Calculated properties

formula & space group & functional & net magnetic moment μ [μB per atom] \\
\hline
Zr2MoPd & P4/mmm & r2SCAN & 0.00 \\
Hf2 N1 Zn1 & Cmcm & r2SCAN & 0.00 \\